DFT results

Q: What does r2SCAN meta-GGA give for the (010) surface of FrCuAs (C2/m) (4.1 Å film)?
A: The density of states within about 0.2 eV of the Fermi level is 1.167 states/eV per atom.

Task: estimate the GGA-PBEsol result for the (100) facet of BaZn<sub>2</sub>Al<sub>5</sub> (No. 71) (d<sub>slab</sub> = 6.3 Å) (remark: doubtful).
Answer: density of states within about 0.2 eV of the Fermi level 0.425 states/eV per atom

Q: What does GGA-PBEsol give for the (100) surface of CaZn2AlSi (I-4m2) (6.0 Å film)?
A: The density of states within about 0.2 eV of the Fermi level is 0.459 states/eV per atom.

Task: estimate the HISS result for the (100) facet of InSn<sub>3</sub> (No. 139) (d<sub>slab</sub> = 9.3 Å).
Answer: density of states within about 0.2 eV of the Fermi level 0.459 states/eV per atom

Task: estimate the r2SCAN+rVV10 result for the (010) facet of MnAlB (No. 12) (d<sub>slab</sub> = 4.4 Å).
Answer: density of states within about 0.2 eV of the Fermi level 0.393 states/eV per atom, spin polarisation near the Fermi level -6.13 % and largest spin moment on one atom 2.761 μB

Task: estimate the r2SCAN meta-GGA result for the (010) surface of Pt2Au2Cu3 (P-1) (10.7 Å film).
Answer: density of states within about 0.2 eV of the Fermi level 0.400 states/eV per atom

Q: What does r2SCAN meta-GGA give for the (10-10) facet of Sr<sub>2</sub>Ni<sub>3</sub> (No. 164) (d<sub>slab</sub> = 14.0 Å)?
A: The density of states within about 0.2 eV of the Fermi level is 1.022 states/eV per atom.

Task: estimate the r2SCAN meta-GGA result for the (010) facet of HfCoSi (No. 62) (d<sub>slab</sub> = 3.8 Å).
Answer: density of states within about 0.2 eV of the Fermi level 0.913 states/eV per atom

Q: What does GGA-PBEsol give for ordered ZrIn<sub>0.5</sub>Al<sub>0.5</sub> (No. 139)?
A: The density of states within about 0.2 eV of the Fermi level is 0.701 states/eV per atom, the mean Fermi velocity is 4.282 10⁵ m/s, the shear modulus (Hill average) is 52.42 GPa, the Young's modulus (Hill average) is 135.3 GPa, the elastic constant C11 is 144.9 GPa and the elastic constant C12 is 91.66 GPa.

Q: What does MS-PBEl give for MoIr<sub>2</sub>Al (No. 123)?
A: The density of states within about 0.2 eV of the Fermi level is 0.269 states/eV per atom and the mean Fermi velocity is 7.465 10⁵ m/s.

Task: estimate the r2SCAN meta-GGA result for the (110) facet of Hf<sub>2</sub>RuRh (No. 123) (d<sub>slab</sub> = 6.8 Å).
Answer: density of states within about 0.2 eV of the Fermi level 0.545 states/eV per atom

Task: estimate the GGA-PBEsol result for the (11-20) surface of Zr4ZnGaC2 (P-6m2) (8.2 Å film).
Answer: density of states within about 0.2 eV of the Fermi level 0.643 states/eV per atom